DFT results

Formula	Space group	System	Functional	Remark	Result	measured
Cu3Al5	C2/m	at 16 GPa	optB88-vdW	-	density of states within about 0.2 eV of the Fermi energy 0.304 states/eV per atom	-
TaIrCo$_6$	No. 123	-	GGA-PBEsol	-	density of states within about 0.2 eV of the Fermi energy 1.403 states/eV per atom; spin polarisation near the Fermi level 12.26 %; max. atomic spin moment m$_s$ 0.986 μ_B; orbital magnetic moment of the most magnetic element 0.044 μ_B	-
MoMnIrGe	No. 216	+1% uniaxial strain along [001]	r²SCAN	doubtful	density of states within about 0.2 eV of the Fermi energy 0.316 states/eV per atom; mean Fermi speed 3.169 10⁵ m/s; spin polarisation near the Fermi level 80.36 %; max. atomic spin moment m$_s$ 3.277 μ_B; orbital magnetic moment of the most magnetic element 0.048 μ_B; energy relative to the unstrained structure 0.905 meV atom⁻¹	-
LaPdSi$_2$	No. 63	+2.25% biaxial strain in the (001) plane	r²SCAN	-	density of states within about 0.2 eV of the Fermi energy 0.395 states/eV per atom; energy relative to the unstrained structure 10.57 meV atom⁻¹; average in-plane stress (tensile positive) 3.739 GPa	-
Ru$_3$Si	No. 225	-	SCAN+rVV10	-	density of states within about 0.2 eV of the Fermi energy 0.970 states/eV per atom; mean Fermi speed 2.867 10⁵ m/s; spin polarisation near the Fermi level 26.20 %; max. atomic spin moment m$_s$ 1.524 μ_B	-
TiIr	P4/mmm	-0.8% uniaxial strain along [001]	HSE	-	density of states within about 0.2 eV of the Fermi energy 0.593 states/eV per atom; mean Fermi speed 5.673 10⁵ m/s; uniaxial stress σ (positive in tension) -1.997 GPa	-
SrTiSb2	R-3m	-	HSE	-	density of states within about 0.2 eV of the Fermi energy 0.185 states/eV per atom; mean Fermi speed 5.684 10⁵ m/s	-
Ni$_3$In	No. 194	-0.8% uniaxial strain along [0001]	HSEsol	-	density of states within about 0.2 eV of the Fermi energy 0.378 states/eV per atom; spin polarisation near the Fermi level -29.13 %; max. atomic spin moment m$_s$ 0.626 μ_B	-
LaCuAuGe$_2$	No. 119	-	HSE	-	density of states within about 0.2 eV of the Fermi energy 0.197 states/eV per atom; Hill shear modulus 54.85 GPa; Young's modulus E in the Hill approximation 139.0 GPa; elastic constant C$_{11}$ 169.9 GPa; elastic constant C$_{12}$ 49.47 GPa; elastic constant C$_{13}$ 72.52 GPa	-
MnTe$_2$	No. 166	-0.8% biaxial strain in the (0001) plane	rev-vdW-DF2	-	density of states within about 0.2 eV of the Fermi energy 0.719 states/eV per atom; spin polarisation near the Fermi level -20.11 %; max. atomic spin moment m$_s$ 2.871 μ_B; energy relative to the unstrained structure 0.622 meV atom⁻¹; average in-plane stress (tensile positive) -0.453 GPa	unstrained MnTe2 (cubic, Pa-3): ordered moment = 5 μB (for Mn, 4.2 K)
LaMo$_2$SiGeC	No. 99	-	vdW-DF2	-	density of states within about 0.2 eV of the Fermi energy 0.547 states/eV per atom	-
Hf4Zr2FeAs2	Amm2	-	r²SCAN	-	density of states within about 0.2 eV of the Fermi energy 0.797 states/eV per atom	-